Formula  Symmetry  Case  Functional  Remark  Overall reaction energy per atom removed [eV]
bulk LiF  Fm-3m  etch reaction LiF(s) + 2 PMe3(g) → LiF(PMe3)2(g)  RPBE//r²SCAN+rVV10  only r2SCAN+rVV10 has a lab check's verdict  1.33
InF3(01-12) surface  -  reaction In* + 3 F* + 2 SiI4(g) → In vacancy + InFI2(g) + 2 SiFI3(g) at a top In atom (originally bonded to 6 F), 1.17 nm² cell  r²SCAN+rVV10  this method missed its lab check on which materials etch  1.93
fluorinated β-Ga2O3(010), with 11.6 F per nm²  -  reaction Ga* + 3 F* + HCl(g) → Ga vacancy + GaF2Cl(g) + HF(g) at a top Ga atom (originally bonded to 3 F and 2 O), 1.37 nm² cell  ωB97M-V//r²SCAN+rVV10  r2SCAN+rVV10 missed its lab check on which materials etch; the surface is metastable, as it has a lower form  4.48
NiCl2(10-14)  -  reaction Ni* + 2 Cl* + 2 PEt3(g) → Ni vacancy + NiCl2(PEt3)2(g) at a top Ni atom (originally bonded to 5 Cl), 1.44 nm² cell  ωB97M-V//r²SCAN+rVV10  not checked against measurements; another spin state is close in energy  0.36
fluorine-passivated wurtzite ZnO(10-10) with 11.9 fluorine atoms per nm²  -  reaction Zn* + 2 F* + CH3SH(g) → Zn vacancy + ZnF(SCH3)(g) + HF(g) at a top Zn atom (originally bonded to 4 F and 1 O), 1.34 nm² cell  HSE06-D3(BJ)//r²SCAN+rVV10  r2SCAN+rVV10 missed its lab check on which materials etch; the surface is metastable, as it has a lower form  2.25
CdF2(111)  -  reaction Cd* + 2 F* + HCl(g) → Cd vacancy + CdFCl(g) + HF(g) at a top Cd atom (originally bonded to 7 F), 1.50 nm² cell  r²SCAN+rVV10  this method missed its lab check on which materials etch  3.94
CoCl2(10-14) surface  -  reaction Co* + 2 Cl* + H2(g) → Co vacancy + CoHCl(g) + HCl(g) at a top Co atom (originally bonded to 5 Cl), 1.49 nm² cell  RPBE//r²SCAN+rVV10  r2SCAN+rVV10 missed its lab check on which materials etch; a structure isn't fully relaxed  2.47
NiF2(110)  -  reaction Ni* + 2 F* + 2 HCl(g) → Ni vacancy + NiCl2(g) + 2 HF(g) at a top Ni atom (originally bonded to 5 F), 1.20 nm² cell  ωB97M-V//r²SCAN+rVV10  r2SCAN+rVV10 missed its lab check on which materials etch  4.54
bulk crystalline In2O3  Ia-3  etch reaction 1/2 In2O3(s) + 3 HCl(g) + en(g) → InCl3(en)(g) + 1.5 H2O(g) (en = ethylenediamine)  rev-vdW-DF2//r²SCAN+rVV10  only r2SCAN+rVV10 has a lab check's verdict; the last uptake includes an O atom's return to its site  -2.03
CaF2(111) surface  -  reaction Ca* + 2 F* + 2 CH4(g) → Ca vacancy + Ca(CH3)2(g) + 2 HF(g) at a top Ca atom (originally bonded to 7 F), 1.52 nm² cell  HSE06-D3(BJ)//r²SCAN+rVV10  r2SCAN+rVV10 missed its lab check on which materials etch  11.80
β-ZrF4 (-111) surface  -  reaction Zr* + 4 F* + 4 HCl(g) → Zr vacancy + ZrCl4(g) + 4 HF(g) at a top Zr atom (originally bonded to 6 F), 1.80 nm² cell  HSE06-D3(BJ)//r²SCAN+rVV10  r2SCAN+rVV10 missed its lab check on which materials etch  2.97
fluorinated α-Al2O3(0001) with 10.2 F/nm²  -  reaction Al* + 3 F* + 2 pyridine(g) → Al vacancy + AlF3(py)2(g) (py = pyridine) at a top Al atom (originally bonded to 3 F and 3 O), in a rebuilt form of the surface, 1.37 nm² cell  ωB97M-V//r²SCAN+rVV10  not checked against measurements; the starting site has a lower form; the surface has many rebuilt forms, and lower ones may exist  1.81